Simulation summary

When a Ga atom (bonded to 4 O; 3.80 Å from the defect) at an O vacancy holding one H (charge -1; as H on metal; the missing O was bonded to 1 In and 2 Zn; nearest metals Zn at 1.2 Å, In at 1.8 Å, Zn at 2.0 Å, Zn at 3.2 Å and Zn at 3.3 Å) in a-In–Ga–Zn–O with cation ratio In:Ga:Zn = 2:1:3 is calculated with HSE06 on r2SCAN geometries (remark: such values missed their lab check; a learned potential made the glass; it may ionize in a larger cell; metals trap two of the electrons, and in HSE06 such forms are almost never as stable as charge +1), the ⁷¹Ga quadrupole coupling C_Q (eQV_zz/h) is -12.6 MHz.
When the second intermediate in the aqueous cleavage of the Si-O bond of SiF3-OZr(OH)3 (a cluster model of a silicate of Zr) by HF with H3O⁺ (3 further explicit waters, etchant at 1 mol/L, its parts already together, associative path; at this point: adduct) is calculated with ωB97M-V/SMD//B3LYP-D4, the Wiberg bond index of the Si–O bond to the leaving group is 0.63, the IAO partial charge of the central Si is 2.06 e and the leaving O atom charge (IAO) is -0.85 e.
When antipolar orthorhombic (Pbca) ZrO2 with Gd on 12.5% of the cation sites and compensating vacancies on 3.12% of the O sites (clamped to the polar phase's (111) plane at -2% biaxial strain, in its own lowest orientation, one quasi-random Zr28Gd4O62 cell) is calculated with HSE06 on r2SCAN+rVV10 geometries (remark: not checked against measurements; 4f levels left out), the theoretical band-gap energy (counting any defect levels) is 5.32 eV.
When Ar migration by the interstitial mechanism in Ta2N (space group P-31m) (at the highest saddle for diffusion in three dimensions, Ar next to 4 Ta and 3 N) is calculated with r2SCAN, the lower local-mode energy ħω_⊥ of argon transverse to the path (frozen host) is 44 meV and the higher vibrational energy ħω of Ar perpendicular to the migration path (host atoms fixed) is 59 meV.
When the band of the symmetric Hf-Cl stretch of Cl bonded to Hf (one mode per cell) at the reacting site after the step HfCl3* → HfCl2* + Cl* (earlier: HfCl4 dissociates at its bond to Cl) on bare Si(100), with buckled dimers (p(2×2)) (1.2 nm² cell) is calculated with rev-vdW-DF2 (remark: not checked against measurements; the product may have lower forms), the IR intensity per cell from the dynamic dipole normal to the surface is 7.4 km/mol.
We ran ωB97M-V//r2SCAN+rVV10 on the reaction O-H* + O-Ti(OEt)3* → (O)2Ti(OEt)2* + EtOH (later ligand exchange; following O-H* + Ti(OEt)4 → O-Ti(OEt)3* + EtOH; the grafted Ti is bonded to one O and one OH of the surface) on anatase TiO₂(001) with a terminal hydroxyl coverage of 4.7 OH/nm² (1.28 nm² cell) (remark: not checked against measurements) and found that its reaction energy with products at infinite separation is 1.00 eV, its reaction energy to infinitely separated products (best site among those sampled) is 0.97 eV, its pre-desorption reaction energy (to adsorbed products) is 0.37 eV and its product desorption energy is 0.63 eV.
When non-polar orthorhombic (Pbcn) Hf0.75Zr0.25O2 with Sc on 6.25% of the cation sites and compensating vacancies on 1.56% of the O sites (stress-free, one quasi-random Hf23Zr7Sc2O63 cell) is calculated with r2SCAN (remark: not checked against measurements), the minimum pseudocubic lattice parameter is 4.933 Å, the middle pseudocubic lattice parameter is 5.226 Å and the longest pseudocubic lattice parameter is 5.713 Å.
We ran harmonic transition-state theory on rev-vdW-DF2 on Br loss from MoO₂Br₂* to give MoO₂Br* and Br* on the Si-terminated (112) facet of tetragonal-phase MoSi₂ already carrying 5.6 I adatoms per nm² (1.24 nm² cell) (remark: this method missed its lab check on clean surfaces' barriers; the surface itself rearranges; the layer rearranges into a higher form than its reference, and a lower one may exist; the search may have missed a lower arrangement of the layer; may be too fast, as any rise to the separated fragments isn't counted) and found that its log10(k1/s⁻¹), forward step, T = 200 °C is -0.3, its log10(k1/s⁻¹), forward step, T = 300 °C is 2.0, its log10(k1/s⁻¹), forward step, T = 400 °C is 3.6 and its log10 γ (reaction probability per gas-phase collision with the surface, no blocking by the layer, 300 °C) is 0.0.
When the gas-phase oxidative addition Rh(hfac)(CO)2 + N2H4 → Rh(hfac)(NH2)2(CO)2 (hfac: hexafluoroacetylacetonate) is calculated with PBE0-D3(BJ)//ωB97X-D3(BJ) (remark: the same calculation in ωB97M-V missed its lab check on activation energies; spin-contaminated), the activation enthalpy ΔH‡ at 298 K for the singlet pathway from isolated reactants is 188.9 kJ/mol.
When an O atom (bonded to 2 O, and to Zr of the surface) of intact adsorbed O3 on clean (-111)-oriented monoclinic ZrO₂ surface (coverage 0.75 per nm²) is calculated with r2SCAN ΔSCF on r2SCAN+rVV10 geometries (remark: its lab check passed, but had no case like this; less sure, as electrons probably drifted into a level that the hole pulls down), the O 1s binding energy (referenced to the vacuum level of the adsorbate-free surface, calibrated to one measured line) is 540.08 eV, the O 1s binding energy shift relative to the substrate peak is 4.93 eV and the O 1s XPS shift due to final-state effects, measured from the substrate's own peak is 0.50 eV.
We ran HSE06 on As on Ga's site next to Se on As's site in zinc-blende GaAs (space group F-43m) (in its lowest form at each charge) and found that its trace of the relaxation volume tensor for q = +1, EF at the VBM is 11.5 Å³, its V_rel (q = +1, EF = CBM) is 30.2 Å³, its ∂E^f/∂ε_biax, (001) plane, tensile ε > 0, q = +1, EF = VBM is -59 meV/%, its dE_f/dε for uniaxial stress ∥ [110] (ε > 0 in tension, q = +1, EF = E_VBM, min. over orientations) is -76 meV/% and its upper limit over orientations of the formation energy vs. tensile strain slope, uniaxial stress along [110], charge +1, Fermi energy at the valence band edge is 18 meV/%.
We ran r2SCAN on HSE06 geometries on N on O's site next to Sc on Hf's site in monoclinic HfO2 (space group P21/c) (charge -1, spin 1/2, on the O site with 4 Hf at a mean 2.20 Å, about C1 symmetry, nucleus: Hf with 6 O at 2.03 to 2.29 Å and 1 N at 2.13 Å, 2.13 Å from the atom with the most spin) (remark: this charge is never the stable one; the isotropic part lacks core polarization) and found that its isotropic hyperfine coupling constant of ¹⁷⁷Hf is -19.1 MHz and its ¹⁷⁷Hf dipolar HFC A_dip (A∥ = A_iso + 2A_dip) is 0.86 MHz.
When antipolar o-HfO₂ (Pbca) with 3.12% of cation sites occupied by Ca and 6.25% by Nb (stress-free, one quasi-random Hf29Nb2CaO64 cell) is calculated with r2SCAN (remark: not checked against measurements), the E − E_Pca2_1 is -15.7 meV per formula unit.
When an intermediate of the gas-phase ligand exchange Ru(CH2CHCH2)2(cod) + AlCl3 → Ru(CH2CHCH2)(cod)Cl + Al(CH2CHCH2)Cl2 (singlet, with both the old and the new bonds; cod: 1,5-cyclooctadiene) is calculated with ωB97X-D3(BJ), the Al–C distance (bond formed in the reaction) is 1.97 Å and the Mayer bond index of the Al-C bond that the reaction creates is 1.00.
We ran HSE06+rVV10 on r2SCAN+rVV10 geometries on one In atom on free-standing pristine monolayer 1H-WSe₂, at 2% biaxial tension (remark: not checked against measurements) and found that its barrier to cross the sheet from its landing position is 4.26 eV.
We ran r2SCAN+rVV10 on the etch step (*O)SiF3 + CH2F2(g) → *OCH2F + SiF4(g) (CH2F2 breaking the last Si-O back bond; once the site has reacted with 1 HF) on geminal-silanol-terminated α-quartz SiO₂(0001) (9.7 OH nm⁻²) (1.44 nm² cell) and found that its slab HOMO energy vs. vacuum before the reaction step is -8.18 eV, its slab conduction band minimum (CBM) including surface states, relative to vacuum, before reaction is -1.93 eV, its E_HOMO of the reacted slab (E_vac = 0, any gas product removed) is -8.03 eV and its E_LUMO − E_vac of the slab (after the step, any gaseous product desorbed) is -1.74 eV.
We ran HSE06 (partly with r2SCAN force constants) + T-matrix and Boltzmann transport on interstitial Al in rutile GeO2 (space group P42/mnm) (charge +3, no free-carrier scattering, 1e20 defects/cm³) (remark: the same calculation in r2SCAN missed its lab check on dopants that give free carriers; the defect's scattering is probably a little low) and found that its mean phonon scattering rate at 1.5 THz due solely to defect-induced IFC changes is 4.4 ns⁻¹, its mean phonon scattering rate at 2 THz due solely to defect-induced IFC changes is 16 ns⁻¹, its mean phonon scattering rate at 3 THz due solely to defect-induced IFC changes is 100 ns⁻¹, its mean phonon scattering rate at 4 THz due solely to defect-induced IFC changes is 270 ns⁻¹, its mean phonon scattering rate at 6 THz due solely to defect-induced IFC changes is 160 ns⁻¹ and its mean phonon scattering rate at 8 THz due solely to defect-induced IFC changes is 150 ns⁻¹.
We ran HSE06 ΔSCF on r2SCAN+rVV10 geometries on an F atom (in F5W; bonded to W; F-W 1.88 Å; one of 4 alike) of the adsorbed product of the step S-H* + WF6 → S-WF5* + HF on Ge(100)-2×1 surface saturated with H–Ge–Ge–SH dimers, all oriented the same way within a row (coverage 0.78 per nm²) (remark: not checked against measurements; the product may have lower forms; less sure, as electrons probably drifted into a level that the hole pulls down) and found that its F 1s binding energy minus that of F bonded to W in gaseous WF₆ is -3.33 eV.
We ran PW6B95-D3(BJ)//ωB97X-D3(BJ) on the protolytic elimination of H₂ from SiH₂I₂ + CH₃SH to form SiHI₂SCH₃ in the gas phase (remark: the same calculation in ωB97M-V missed its lab check on activation energies) and found that its activation enthalpy ΔH‡ at 298 K for the singlet pathway from isolated reactants is 156.7 kJ/mol.
We ran r2SCAN on an O atom (bonded to 3 In; 3.49 Å from the defect) at interstitial H (charge +1; as a hydroxyl; nearest metals In at 2.6 Å, In at 2.7 Å, In at 2.7 Å, In at 3.0 Å and In at 3.1 Å) in a-In–Ga–Zn–O with cation ratio In:Ga:Zn = 4:1:1 (remark: such values missed their lab check; a learned potential made the glass) and found that its ¹⁷O quadrupole coupling C_Q (eQV_zz/h) is 3.45 MHz and its electric field gradient asymmetry parameter is 0.57.
When a regular arsenic-arsenic bond near the interface of Al₂O₃ with the arsenic-terminated (001) face of GaAs (1.0 Å into the GaAs from interface 1, the upper As-terminated (001) face of GaAs against Al2O3) is calculated with HISS (remark: one site in one model; shallow levels aren't counted), the charge state stable throughout the band gap of GaAs is 0.00 e.
We ran r2SCAN on a Sc(Cd) center in cadmium telluride (CdTe) (charge +1) (remark: such values missed their lab check, which had only other elements) and found that its initial-state contribution to the Te 3d XPS binding-energy shift from the pristine crystal, averaged over 4 atoms 2.8 Å from the defect centre is 0.30 eV and its initial-state contribution to the Cd 3d XPS binding-energy shift from the pristine crystal, averaged over 11 atoms 4.7 Å from the defect centre is 0.30 eV.
We ran LAK on r2SCAN geometries on a Zn atom (bonded to 5 O at 2.03 to 2.43 Å) in a-In–Ga–Zn–O with cation ratio In:Ga:Zn = 1:1:2 (defect-free, quenched sample 8) (remark: such values missed their lab check; a learned potential made the glass) and found that its QCC C_Q for Zn-67 is 29.9 MHz.
We ran HSE06 on r2SCAN+rVV10 geometries on the tetragonal (P42/nmc) phase of HfO₂ with cation-site Gd on 6.25% of cation sites and anion-site F on 3.12% of anion sites (stress-free, one quasi-random Hf30Gd2O62F2 cell) (remark: not checked against measurements; 4f levels left out) and found that its offset of the highest occupied level from that of the polar Pca2_1 phase, aligned at the anions is -0.08 eV and its conduction band minimum relative to that of the polar Pca21 phase (aligned at the anions) is 0.01 eV.
We ran r2SCAN on an In atom (bonded to 5 O; to 6 O without the defect; 2.51 Å from the defect) at an O vacancy (charge +2; the missing O was bonded to 2 In and 1 Ga; nearest metals Ga at 2.0 Å, In at 2.5 Å, In at 3.0 Å, In at 3.2 Å and Ga at 3.4 Å) in amorphous ternary oxide containing indium and gallium in a mole ratio of 3 to 1 (remark: such values missed their lab check, which had only other elements; a learned potential made the glass; includes a lasting rearrangement of the glass) and found that its ¹¹⁵In quadrupolar coupling constant C_Q is -280 MHz and its electric field gradient asymmetry parameter is 0.53.
When the reaction HBr(g) → HBr(surface, split or whole) on tetragonal SrTiO₃(001) with a TiO₂ top layer, initially bare, after 5.0 HBr per nm² are adsorbed (1.21 nm² cell) is calculated with RPBE//r2SCAN+rVV10 (remark: not checked against measurements; a rebuilt layer, which a real surface needn't reach), the average ΔE of reaction over the coverage range from zero to the present coverage is -1.01 eV and the interval-averaged reaction energy (coverage from 2.5/nm² to the current coverage) is -0.80 eV.
When a Ga atom (with a share of the trapped electrons; neighbours O at 1.89, 1.89 and 1.99 Å; nearest metal Ga at 2.43 Å; 1.57 Å from the defect) at an O vacancy (charge 0; the missing O was bonded to 3 Ga; nearest metals Ga at 1.5 Å, Ga at 1.6 Å, Ga at 2.6 Å, Ga at 3.5 Å and Zn at 3.5 Å) in a-In–Ga–Zn–O with cation ratio In:Ga:Zn = 1:4:1 is calculated with LAK ΔSCF on r2SCAN geometries (remark: not checked against measurements; a learned potential made the glass), the Ga 2p binding energy relative to the average for gallium in the defect-free film is -0.15 eV.
We ran TASK on vacant O site near the boundary between non-crystalline La₂O₃ and non-crystalline SiO₂ (4.4 Å into the amorphous SiO2 from interface 1, at a site bonded to 2 Si) (remark: one site in one model; includes a wider rearrangement of the stack; not converged with the cell's size; an unsure charge correction; the same calculation in HSE06 missed its lab check) and found that its effective U for charge state +1 is 0.13 eV.
When gaseous GeMe3(OSiMe3) (name: trimethyl(trimethylsiloxy)germane) is calculated with G0W0@ωB97X-D3(BJ)//ωB97X-D3(BJ), the ionisation energy of occupied level 7, counted from the highest, degenerate levels grouped is 13.7 eV, the ionisation energy of occupied level 8, counted from the highest, degenerate levels grouped is 14.0 eV, the ionisation energy of occupied level 9, counted from the highest, degenerate levels grouped is 14.4 eV, the ionisation energy of occupied level 10, counted from the highest, degenerate levels grouped is 14.8 eV, the ionisation energy of occupied level 11, counted from the highest, degenerate levels grouped is 15.3 eV and the ionisation energy of occupied level 12, counted from the highest, degenerate levels grouped is 17.3 eV.
When the Ca(Al)–Si(Al) pair in alpha-aluminum oxide (charge -1, spin 1/2, about C1 symmetry, nucleus: O with 1 Si at 1.75 Å and 3 Al at 1.87 to 2.15 Å, 1.75 Å from the atom with the most spin) is calculated with DD-PBE0 on HSE06 geometries (remark: this charge is never the stable one), the Fermi contact hyperfine coupling a_iso of ¹⁷O is -108 MHz, the A_dip(¹⁷O) (A∥ = A_iso + 2A_dip) is -8.47 MHz, the CQ(¹⁷O) is -3.23 MHz and the integrated spin magnetization in the atom's Voronoi volume is 0.057 electrons.
We ran r2SCAN molecular dynamics on the recoil ejection of MoO from the surface of Mo(110), with half a layer of O in threefold hollows (2×1), then modified (added F: 7.2 per nm²) (kick along the outward normal to the group MoO as a whole with ligands that it shared with its neighbours, which has 10 Mo-Mo, 1 Mo-F, 1 Mo-O and 2 O-Mo bonds to the surface and whose Mo lies 1.42 Å below the highest atom, 1.12 nm² cell at 0 K, one trajectory after a recoil of 15.35 eV, the departing fragment being the kicked atoms with any ligands that hung on them, less any that have broken away) and found that its peak force opposing the fragment's departure is 9.71 eV/Å and its height gained by the departing fragment at the maximum pull-back force is 0.50 Å.
We ran PBEsol on AlN, layered hexagonal, buckling suppressed by constraint, cation-site dopants Zn (8.33%) and Zr (8.33%) (clamped to the wurtzite phase's (0001) plane at 0% biaxial strain, one quasi-random Al40Zn4Zr4N48 cell) (remark: not checked against measurements) and found that its energy difference from the wurtzite film, E − E_film(wurtzite) is 320.8 meV per formula unit.